First-principles data

calcium chloride, freestanding sheet, strained -1.2% along both in-plane axes by HSE06 -> calculated minimum direct band gap 7.585 eV
cesium sodium indium chloride [Fm-3m, cubic], under biaxial strain of +0.8% in the (001) plane by optB88-vdW -> E_strained − E_unstrained 0.628 meV per atom, mean in-plane stress σ∥ (positive = tensile) 0.411 GPa
Ba2SrPbHf4O12 [I4/mmm], -2.4% uniaxial strain along [100] by HSE06@PBE -> calculated minimum direct band gap 5.433 eV
eta-diiron carbide, under biaxial strain of +1.5% in the (100) plane by BLYP -> magnetic moment 1.03 μB per atom; vs experiment: unstrained Fe2C (ε): saturation moment per atom = 1.15 μB
zinc metasilicate [R3m, rhombohedral] by SevenNet-l3i5+D3(BJ) (machine-learned potential) -> lowest optical-branch frequency at the BZ center (negative for an imaginary mode) 56.41 cm^-1
MoCoAl10 [R-3, rhombohedral], uniaxial [1-100] strain of -1.5%, laterally clamped by LDA -> mean NN distance 2.631 Å, minimum first-shell coordination distance d_min of Mo 2.688 Å, largest Mo–ligand distance in the first coordination shell 2.791 Å
AgAlSeS [I212121], -1% biaxial strain in the (001) plane by PBE -> calculated minimum direct band gap 1.523 eV
Ag3In3BiSb [Pm] by PBE -> mean atomic volume 25.4 A^3/atom
magnesium metastannate [P4mm, tetragonal] by LDA -> density 4.798 g/cm³, unit-cell parameter a 3.693 Å, cell parameter along the c axis 4.848 Å
VSe2, sheet, on the lattice of NbSe2 by MACE-MPA-0 (machine-learned potential) -> lowest optical-branch frequency at the BZ center (negative for an imaginary mode) 100.7 cm^-1
WMoS2Te2 [P-6m2], +4.5% biaxial strain in the (0001) plane by PBE+D3(BJ) -> εzz (z normal to the (0001) plane) -1.878 %
cinnabar-type mercuric selenide, under biaxial strain of +2.25% in the (0001) plane by PBE+D3(BJ) -> E_strained − E_unstrained 2.901 meV per atom, mean in-plane stress σ∥ (positive = tensile) 0.757 GPa
Ti4Ir5Ni [P4/mmm, tetragonal] by PBE -> mean atomic volume 14.7 A^3/atom
STO [Imma, orthorhombic], under uniaxial strain of -1.5% in the [100] direction by LAK -> calculated band gap Eg 2.54 eV; vs experiment: unstrained SrTiO3 (Pm-3m): band gap = 3.2 eV (298 K)
L12 Cu3Au [Pm-3m] by PBEsol+SOC -> DOS within ~0.2 eV of EF 0.295 states/eV per atom, avg. Fermi velocity vF 7.766 10⁵ m/s
SnGeSe2 [R-3m], +2.4% biaxial strain in the (0001) plane by LDA -> E_strained − E_unstrained 8.265 meV per atom, mean in-plane stress σ∥ (positive = tensile) 2.316 GPa
RhCo [Fd-3m, cubic] by LDA -> mean atomic volume 11.9 A^3/atom
Rh3Co7 [P3m1, trigonal] by LDA -> DOS within ~0.2 eV of EF 1.134 states/eV per atom, spin polarization near the Fermi level -13.92 %, largest single-site spin moment (m_max) 1.685 μB
Mo2Co [Fm-3m, cubic] by PBE (remark: not the ground state; doubtful) -> magnetic moment 0.10 μB per atom
Ti3W3Al2C4 [P-3m1, trigonal] by PW91 -> mean atomic volume 12.4 A^3/atom
HgMg7Te8 [Pm] by r2SCAN -> calculated minimum direct band gap 1.738 eV
Cs2NaInF6 double perovskite by GW (G0W0@PBE) -> calculated band gap Eg 8.74 eV
Nb4WC5 [R-3m] by LAK -> DOS within ~0.2 eV of EF 0.423 states/eV per atom
Ga2NP [P-4m2, tetragonal] by PBE -> c44 80.85 GPa
HgZnBr4, freestanding sheet by PBE -> calculated band gap Eg 2.00 eV
TiTaW2Co12 [Amm2] by LDA -> DOS within ~0.4 eV of EF 0.974 states/eV per atom
Li2AuP [P63/mmc, hexagonal], under biaxial strain of +2.4% in the (0001) plane by PBEsol -> mean atomic volume 15.6 A^3/atom
Ag4Pd [Ccce, orthorhombic] by TPSS -> DOS within ~0.2 eV of EF 0.286 states/eV per atom
Rb2O6BrCl [Cm, monoclinic], fixed Cs2O6BrCl cell by PBE -> calculated minimum direct band gap 3.824 eV
Li4CoAuIn2 [R3m, rhombohedral] by r2SCAN+rVV10 -> DOS within ~0.2 eV of EF 0.391 states/eV per atom, spin polarization near the Fermi level -24.48 %, largest single-site spin moment (m_max) 1.835 μB
Al4Se3S [R3m, rhombohedral] by PBE+D3(BJ) -> density 3.301 g/cm³, mean NN distance 2.418 Å, unit-cell parameter a 3.685 Å, cell parameter along the c axis 48.38 Å, mean Al-site bond distance (CN = 4) 2.454 Å
NaZnO4 [P2/m], +1.5% uniaxial strain along [010] by PET-OMat-S (machine-learned potential) -> mean atomic volume 11.4 A^3/atom